Calculated properties

- hydroxylated monoclinic HfO2(001), with 7.6 bridging OH per nm², F atom (bonded to B, and to Hf of the surface) of intact adsorbed BF3, coverage 0.95 per nm²: r²SCAN+rVV10 F-B bond distance 1.50 Å, d(F–Hf_surf) 2.23 Å, height relative to the topmost heavy atom of the surface before adsorption 1.0 Å
- amorphous Al2O3 with 7.2 OH per nm², band of the bend of OH bonded to Al (mixed with the antisymmetric Al-O stretch of OH bonded to three Al; the lower in wavenumber of 2 such; one mode per cell) at the reacting site before the step O-H* + HfCl4 → O-HfCl3* + HCl, 1.1 nm² cell: PBEsol (remark: such values missed their lab check in r2SCAN+rVV10; one small patch, and a learned potential made the glass; other bonds also changed, which the equation doesn't show; less sure, as it couples to atoms that were held) harm. freq. 651 cm-1
- P-4m2 phase of Si₃Ge with antimony substituted for 1.56% of its germanium atoms (1.9×10²⁰ dopants per cm³), long-range-ordered alloy, regularly spaced neutral dopants, constrained to the pristine r2SCAN cell: r2SCAN (remark: the same calculation in HSE06 missed its lab check) change in optical m* on switching on spin-orbit coupling for the pristine host in the rigid-band approximation (RBA) at the same n-type carrier density 0.0 %
- Si_2O≡Si• center near the interface in model 2 of HfO₂/SiO₂ on Si(001), 0.5 Å into the Si from interface 1, the upper (001) face of Si against SiO2, total charge 0, reaction: Si• + HCl → Si-Cl + H: HSE06 (remark: one path at one site in one model; not checked against measurements) forward reaction barrier 0.59 eV, reverse activation energy 0.49 eV, reaction energy 0.10 eV
- 2H-WS₂ (P6₃/mmc, hexagonal), tungsten monovacancy, N↑ − N↓ equivalent to 0 μB at q = 0 and 1 μB at q = -1: DD-r²SCAN trap level E_t − E_v (1−/0) 0.26 eV, trap depth E_c − E_t (1−/0) 1.25 eV
- diffusion of the N self-interstitial along the (0001) twin boundary in WC-type TaN: RPBE (remark: not checked against measurements) barrier height for diffusive migration along [112̄0] 2.06 eV, barrier height for diffusive migration along [1̄100] 2.06 eV, lowest-direction migration energy relative to bulk -0.36 eV, migration barrier in the easiest direction minus the bulk's, plus the segregation energy -0.23 eV
- amorphous In-Ga-Zn oxide (In:Ga:Zn = 2:3:1), O atom (bonded to 2 In and 1 Ga; to 2 In and 2 Ga without the defect; 2.13 Å from the defect) at an O vacancy holding one H (charge +1; as H on metal; the missing O was bonded to 1 In, 1 Ga and 2 Zn; nearest metals Zn at 1.9 Å, Zn at 2.0 Å, Ga at 2.1 Å, In at 2.4 Å and In at 3.3 Å): HSE06 on r²SCAN geometries (remark: such values missed their lab check; a learned potential made the glass; the sign means little, as η is near 1) C_Q(¹⁷O) -4.07 MHz
- wurtzite GaN (P63mc), Ca on Ga's site next to Ca on Ga's site, in its lowest form at each charge: HSE06 (remark: not checked against measurements) V_rel (q = -1, E_F = VBM) 22.3 Å3, relaxation volume in charge state -1 with the Fermi level at the conduction band minimum 16.2 Å3, linear strain dependence of the formation energy under in-plane biaxial tension on (001), defect charge -1, Fermi level pinned at the valence band edge -504 meV/%, strain derivative of the defect formation energy for uniaxial stress along [100] (tensile strain positive), charge state -1, E_F at the VBM, minimum over defect orientations -174 meV/%, upper limit over orientations of the formation energy vs. tensile strain slope, uniaxial stress along [100], charge -1, Fermi energy at the valence band edge -170 meV/%
- Ga dangling bond (backed by three N) with added SH near the interface of Al2O3 on Al0.25Ga0.75N(0001), 0.8 Å from the Al₂O₃/Ga-face Al₀.₂₅Ga₀.₇₅N(0001) interface (interface 1), on the Al₀.₂₅Ga₀.₇₅N side: HSE06 (remark: one site in one model; the site was built around H, so may be tight; a lower structure may be missing; its depth differs with its charge; not checked against measurements) binding energy of SH at the defect relative to a free SH radical (positive if bound), same charge 0 before and after 1.66 eV, SH binding energy vs. the free radical, positive when bound, E_F at Al₀.₂₅Ga₀.₇₅N mid-gap 0.53 eV, E_b (positive = bound) vs. free SH radical, E_F = E_CBM of Al₀.₂₅Ga₀.₇₅N 1.37 eV
- HfC (Fm-3m), In on Hf's site, rich limits set by the pure elements or spontaneous vacancies, ignoring other compounds: r2SCAN (remark: not checked against measurements) heat of solution of bulk indium at the Hf-rich limit 5.42 eV, heat of solution of bulk indium at the C-rich limit 3.97 eV
- adsorbate-free Si(001)-(2x1), band of the bend of CH bonded to three Si (mixed with the scissor of AsH2 bonded to Si; 3 modes per cell) at the reacting site after the step AsH3(g) → AsH2* + H* (at the two atoms of one dimer (bare Si and bare C)), slab model with a cell area of 2.4 nm²: rev-vdW-DF2 (remark: the product may have lower forms) harmonic band position averaged over modes with intensities as weights 930 cm-1
- Cr-doped wurtzite GaN with Cr on 8.33% of cation sites, 0 GPa, Ga₄₄Cr₄N₄₈ quasirandom supercell, single configuration: r²SCAN+rVV10 (remark: not checked against measurements) lattice constant a 3.184 Å, cell length c 5.173 Å